| Compound | Symmetry | Case | Method | Result |
|---|---|---|---|---|
| hexagonal ZnSc4N3 | P6_3/mmc | - | DFT (r2SCAN) | work of adhesion to the (10−10) face of GaN calculated with the r²SCAN meta-GGA 3.06 J/m^2 |
| Sc4CN3 | P4/mmm | partner: GaN(10-10) | DFT (r2SCAN) | work of adhesion to the (10−10) face of GaN calculated with the r²SCAN meta-GGA 2.70 J/m^2; r2SCAN wetting ratio Wa/Wc on GaN(10−10) substrates 1.05 |
| tetragonal Ni2BeZn | P4/mmm | partner: GaN(10-10) | DFT (r2SCAN) | work of adhesion to the (10−10) face of GaN calculated with the r²SCAN meta-GGA 1.79 J/m^2; r2SCAN wetting ratio Wa/Wc on GaN(10−10) substrates 0.41 |